First-principles data

Task: estimate the r²SCAN result for ReO3-type F3Sc.
Answer: calculated density 2.59 g/cm3, ΔE vs. competing phases -4220 meV/atom and E_coh 5.92 eV atom⁻¹
In the lab, F3Sc (Pm-3m) shows a density of 2.5 g/cm³ and a cohesive energy of 5.86 eV per atom (heats of formation).

Task: estimate the r²SCAN result for the (101) surface of Ba2CaWO6 in I4/m.
Answer: surface formation energy 1.17 J m-2

Task: estimate the HSE06+D3 result for kesterite Cu2GeTe4Zn.
Answer: magnetization M 0.00 μ_B/atom

Task: estimate the PBEsol+DMFT at 600 K with a fixed double counting, paramagnetic result for CoMn2Sn in #44.
Answer: DMFT spectral gap in the paramagnetic state 0.0 eV, maximum DMFT instantaneous local moment √⟨m_z²⟩ 3.54 Bohr magnetons and long-lived local magnetic moment (DMFT) 3.36 Bohr magnetons